Calculated properties

mBJ gives Cd2SO4 [P2/c] a hole effective mass (harmonic mean over directions) of 0.848 m_0.